First-principles data

ZrIn2, film with its surfaces parallel to the (001) planes, about 14 Å thick by r²SCAN => work function 3.84 eV
MgTiPt6 (space group No. 123), Ti-site W, 1 in 4 by SOGGA => density of states within about 0.4 eV of the Fermi level 0.519 states/eV per atom
SnSi2Ge3 (space group No. 9), Sn-site Pb, 1 in 6 by PBEsol => calculated widest gap near the Fermi level 0.292 eV, calculated gap between filled and empty levels 0.292 eV
HfTaSi (space group No. 129) by HISS => calculated band gap 0.00 eV
ScTi3 (space group P63/mmc) by PBEsol => density of states within about 0.4 eV of the Fermi level 1.243 states/eV per atom
WMoS3Se (space group Pmn21), sheet, 1 layer by HSE06+D3 => cleavage energy 0.36 J/m2
ZrSn3SSe7 (space group No. 1), neutral interstitial Sn, 24-atom cell, from the pure elements by r2SCAN+D3(BJ) (remark: doubtful) => defect formation energy -0.06 eV
NbSnPb (space group Cc) by LAK => density of states within about 0.4 eV of the Fermi level 0.493 states/eV per atom
AuCu (101) surface (space group No. 141), 10.3 Å film by HSE06 => density of states within about 0.2 eV of the Fermi level 0.237 states/eV per atom
Ba2V2O7 (space group No. 12), Ba-site Y, 25% Y by r2SCAN+D3(BJ)-ATM => net spin moment of the cell 1 μB, largest spin moment on one atom 0.232 μB
CaNiN (space group No. 131), Ni-site Cu, 1 in 8 by MS-PBEl (remark: doubtful: it includes the strain energy of another functional's geometry) => substitution energy 0.31 eV
Zn6S4SeTe (space group Cm) by HSE06 => lattice constant a 13.12 Å, lattice constant b 3.959 Å, lattice constant c 11.16 Å
BaPdAg2 (10-10) surface (space group No. 166), 8.0 Å film by TM (remark: doubtful: it includes the strain energy of another functional's geometry) => surface energy 0.96 J/m2
Ca2Pd3Sb (10-10) surface (space group No. 194), 9.7 Å film by PBEsol (remark: doubtful) => density of states within about 0.2 eV of the Fermi level 0.529 states/eV per atom
V6RhCo (space group No. 200), neutral Rh vacancy, 32-atom cell, from the pure elements by r²SCAN => defect formation energy 4.81 eV
Ga13CN (space group No. 160) by PET-OMat-S (machine-learned potential) => bulk modulus 59 GPa